high-temperature BaSiO₃, (001) slab, d_slab = 18.7 Å / HSE06 / calculated minimum direct band gap: 5.351 eV
Bi₃InSb₂Te₉ in Cm, ultrathin sheet, number of layers: 1 / r2SCAN+D3(BJ) / calculated minimum direct band gap: 0.931 eV
Sb₂Se₃ in P2₁/m, (010) slab, d_slab = 4.0 Å / SOGGA / calculated minimum direct band gap: 1.676 eV; vs experiment: bulk Sb2Se3 (Pnma): smallest direct gap 1.22 eV
CsSrBr₃ in R-3, (11-20) slab, d_slab = 8.1 Å / HSE06 / calculated minimum direct band gap: 5.378 eV